Calculated properties

DFT-HSE06 predicts that SrGaN (100) (P4/nmm, #129) (13.2 Å slab) (remark: doubtful: it includes the strain energy of another functional's geometry) has an E<sub>surf</sub> of 0.90 J/m². HSE06+D3 gives Hf3Zr2S9Te (Cm) a calculated lowest direct band-gap energy E<sub>dir</sub> of 0.819 eV.